Crystal  Symmetry  Theory  Result  experiment
NbSbO4  Pna21  DFT-r2SCAN  electronic contribution to the dielectric constant 5.63  -
Heusler Co2GaV  -  PBE0  lattice parameter a 5.767 Å  a = 5.779 Å (Heusler)
K2AgIn3Se6  C2/c  DFT-HSE06  calculated smallest direct band-gap energy E_g,dir 2.06 eV  -
rocksalt CNb  -  rev-vdW-DF2  longitudinal wave velocity v_l 8.70 km s⁻¹; shear sound velocity 5.19 km s⁻¹; Debye temperature θ_D 760 K  Debye temperature 740 K (NaCl type, from elastic constants)